Simulation summary

When trigonal GeSi5 in P31m, no. 157 (on the lattice of SnSi5) is calculated with PET-OMat-S (machine-learned potential), the lowest Γ-point phonon frequency excluding acoustic modes (imaginary reported as negative) is 105.2 cm⁻¹.
We ran HSE06@PBE on monoclinic Al3InO6 in Cm, no. 8 and found that its calculated band gap Eg is 4.79 eV.